Computed values

| Compound | Space group | Method | Result |
|---|---|---|---|
| HgYCsI6 | C2, No. 5 | r²SCAN+rVV10 | energy above hull (E_hull) 64 meV atom⁻¹; crystal binding energy relative to isolated atoms 2.80 eV atom⁻¹; density 4.56 g/cm^3; formation energy with SOC -1.171 eV atom⁻¹ |
| Au2SrF8 | I-4, No. 82 | HSE06 | calculated E_g^dir 4.72 eV; calculated energy gap including spin-orbit interaction 4.53 eV; calculated minimum direct band gap with spin-orbit coupling 4.53 eV |
| KHgS2O8 | P-3, No. 147 | r2SCAN | volume per atom 14.6 Å³ per atom |
| AcLa2K3Se6 | C2/m, No. 12 | r²SCAN+rVV10 | conduction-band density-of-states effective mass 1.4 m₀; 300 K effective density of conduction-band states N_C 4.2e+19 cm⁻³; gap to the next-higher conduction band 0.21 eV; m_h 1.4 m₀; hole density-of-states effective mass 2.3 m₀; N_v at room temperature 8.9e+19 cm⁻³ |
| Tl2HgCl3F | Immm | r²SCAN+rVV10 | electron band mass 0.57 m₀ |
| Ti2Fe3Si4 | Cmce | r2SCAN | number of electrons in occupied 3d states per Ti atom 3.0; centre of gravity of the occupied Ti 3d states with respect to the Fermi energy -2.16 eV; number of electrons in occupied 3d states per Fe atom 7.0; centre of gravity of the occupied Fe 3d states with respect to the Fermi energy -2.38 eV; number of electrons in occupied 3p states per Si atom 3.0; centre of gravity of the occupied Si 3p states with respect to the Fermi energy -4.45 eV |
| CdSr2AsP | Cmc2_1, No. 36 | r²SCAN+rVV10 | enthalpy of formation -1.12 eV atom⁻¹ |
| PdSiSe3 | C2/m, No. 12 | r²SCAN+rVV10 | elastic stiffness constant C44 20.5 GPa; elastic stiffness constant C55 4.5 GPa; elastic stiffness constant C66 7.0 GPa; elastic stiffness constant C15 -0.3 GPa; elastic stiffness constant C25 -0.4 GPa; elastic stiffness constant C35 -0.1 GPa |
| C30H22N6 | P-1, No. 2 | r²SCAN + SOC | valence-band spin splitting 0.00 meV; valence-band spin-splitting coefficient α 0.00 eV Å; conduction-band spin splitting 0.00 meV; conduction-band spin-splitting coefficient α 0.00 eV Å |
| TiNi3S4 | P-43m, No. 215 | r2SCAN | orbital-resolved DOS at E_F for Ni 3d (eV⁻¹ per Ni atom) 0.58; orbital-resolved DOS at E_F for Ti 3d (eV⁻¹ per Ti atom) 0.21; orbital-resolved DOS at E_F for S 3p (eV⁻¹ per S atom) 0.15 |
| ZnTiHf | P4/nmm, No. 129 | r2SCAN | interband part of Im ε(ω) at a photon energy of 0.5 eV 18; interband part of Im ε(ω) at a photon energy of 0.75 eV 25; interband part of Im ε(ω) at a photon energy of 1 eV 29; interband part of Im ε(ω) at a photon energy of 1.25 eV 22; interband part of Im ε(ω) at a photon energy of 1.5 eV 25; interband part of Im ε(ω) at a photon energy of 2 eV 23 |
| Al24Pt9Er4 | P-1, No. 2 | r2SCAN | number of electrons in occupied 5d states per Er atom 2.4; centre of gravity of the occupied Er 5d states with respect to the Fermi energy -2.63 eV; number of electrons in occupied 5d states per Pt atom 9.0; centre of gravity of the occupied Pt 5d states with respect to the Fermi energy -4.63 eV; number of electrons in occupied 3p states per Al atom 2.2; centre of gravity of the occupied Al 3p states with respect to the Fermi energy -3.86 eV |
| Cs2CdCr4O14·2H2O | P-1, No. 2 | r2SCAN | elastic stiffness constant C45 0.8 GPa; elastic stiffness constant C46 -1.7 GPa; elastic stiffness constant C56 -0.3 GPa |
| Ag5Au2Zn | Pbam | r2SCAN | L* value 93; CIELAB a* 4; b* coordinate in CIELAB colour space 5; CIELAB chroma 7 |
| ReGdH9 | P6_3/mmc, No. 194 | r2SCAN | volume per atom 7.8 Å³ per atom |
| Ga6Cr4Se15 | Cm | r2SCAN | conduction-band density-of-states effective mass 7.0 m₀; 300 K effective density of conduction-band states N_C 4.7e+20 cm⁻³; E(next same-spin CB) − E(lowest CB) 0.25 eV; energy distance to the bottom of the conduction band of opposite spin 0.90 eV; m_h 2.0 m₀; hole density-of-states effective mass 1.4 m₀ |